Calculated properties

tetragonal Nb2MnIr2NiAl2 [P-4m2] / GGA-PBEsol / density of states within about 0.2 eV of the Fermi level: 0.579 states/eV per atom
monoclinic CBr3F3Ge [C2/m] / optB88-vdW / mean electron effective mass: 1.86 m_e